The (101) surface of monoclinic Ni3CoGe4 (Pm) (without spin polarization) was studied in DFT-PBEsol, where its surface energy per unit area equals 1.75 J/m^2.
Within DFT-r2SCAN, the (100) surface of HfRh2Au (P4/mmm) is found to have a surface energy per unit area of 2.23 J/m^2.